Compound  Symmetry  System  Theory  Remark  Result
baddeleyite-type HfO2  -  Si substitutional on Hf neighboring a Sn substitutional on Hf, charge +1, spin 1/2, about C1 symmetry, nucleus: Hf with 7 O at 2.02 to 2.28 Å, 2.15 Å from the atom with the most spin  PBEsol on HSE06 geometries  -  net spin on the atom (in its Voronoi cell) -0.002 electrons
zinc-blende SiGe  -  Ta substitutional on Si, an ordered alloy, charge 0, spin 1/2, about D2d symmetry, nucleus: Ge with 4 Si at 2.40 Å, 8.21 Å from the atom with the most spin, mean of 8 alike  r2SCAN on HSE06 geometries  -  net spin on the atom (in its Voronoi cell) 0.001 electrons
monoclinic ZrO2  P21/c  N substitutional on O neighboring a Nb substitutional on Zr, charge -1, spin 1/2, on the O site with 4 Zr at a mean 2.21 Å, about C1 symmetry, nucleus: Nb with 6 O at 2.03 to 2.28 Å and 1 N at 2.04 Å, part of the defect and with the most spin  r2SCAN on HSE06 geometries  -  net spin on the atom (in its Voronoi cell) 0.726 electrons
4H-SiC  P63mc  Rh substitutional on Si, 4H polytype, charge -1, spin 1, on the hexagonal site of Si, about Cs symmetry, nucleus: Rh with 4 C at 2.01 to 2.08 Å, part of the defect and with the most spin  r2SCAN on HSE06 geometries  the ground state is unsure  net spin on the atom (in its Voronoi cell) 0.857 electrons
cubic Y2O3  Ia-3  H in an interstitial position neighboring interstitial O, charge 0, spin 1/2, about C1 symmetry, nucleus: Y with 7 O at 2.25 to 2.38 Å, 2.26 Å from the atom with the most spin  DD-PBE0 on HSE06 geometries  this charge is never the stable one  net spin on the atom (in its Voronoi cell) -0.009 electrons
hexagonal GaN  -  F substitutional on N neighboring a Zn substitutional on Ga, charge 0, spin 1/2, about C1 symmetry, nucleus: F with 2 Ga at 1.98 to 1.99 Å and 1 Zn at 2.20 Å, part of the defect, 2.64 Å from the atom with the most spin  PBEsol on HSE06 geometries  this charge is never the stable one  net spin on the atom (in its Voronoi cell) 0.116 electrons
bixbyite In2O3  -  Ge substitutional on In neighboring a Zn substitutional on In, charge +1, spin 1/2, on the In site with 6 O at a mean 2.18 Å and the In site with 6 O at a mean 2.19 Å, about C1 symmetry, nucleus: Ge with 6 O at 1.89 to 1.98 Å, part of the defect, 5.23 Å from the atom with the most spin  DD-PBE0 on HSE06 geometries  a lower, rearranged state exists  net spin on the atom (in its Voronoi cell) 0.000 electrons
HfZrO4  Pc  W on Hf's site next to interstitial O, polar orthorhombic phase, Hf and Zr in alternate (001) planes, charge +1, spin 1/2, about C1 symmetry, nucleus: Zr with 8 O at 2.13 to 2.46 Å, 4.4 Å from the atom with the most spin  PBEsol on HSE06 geometries  this charge is never the stable one  net spin on the atom (in its Voronoi cell) 0.016 electrons
beta-Si3N4  P63/m  interstitial Rh, charge -2, spin 1/2, about C3h symmetry, nucleus: Rh with 3 Si at 2.45 to 2.47 Å and 3 N at 2.55 to 2.58 Å, part of the defect and with the most spin  r2SCAN on HSE06 geometries  this charge is never the stable one  net spin on the atom (in its Voronoi cell) 0.247 electrons
diamond-cubic Ge  Fd-3m  S on a lattice site neighboring O in an interstitial position, at the measured lattice, charge +1, spin 1/2, about C1 symmetry, nucleus: Ge with 4 Ge at 2.43 to 2.45 Å, 2.43 Å from the atom with the most spin  r2SCAN on HSE06 geometries  -  net spin on the atom (in its Voronoi cell) 0.035 electrons
hafnon (HfSiO4)  -  B substitutional on Si neighboring a Si-on-Hf antisite, charge -2, spin 1/2, about Cs symmetry, nucleus: Si with 3 O at 1.75 to 1.80 Å, part of the defect and with the most spin  DD-PBE0 on HSE06 geometries  -  net spin on the atom (in its Voronoi cell) 0.608 electrons
diamond cubic Si  -  Pt on a lattice site neighboring Li in an interstitial position, charge 0, spin 1/2, about C1 symmetry, nucleus: Si with 1 Pt at 2.35 Å, 3 Si at 2.35 to 2.39 Å and 1 Li at 2.66 Å, 2.35 Å from the atom with the most spin  HSE06  the ground state is unsure  net spin on the atom (in its Voronoi cell) 0.134 electrons; net s spin on the atom (in its PAW sphere) 0.008 electrons; net p spin on the atom (in its PAW sphere) 0.045 electrons; net d spin on the atom (in its PAW sphere) 0.002 electrons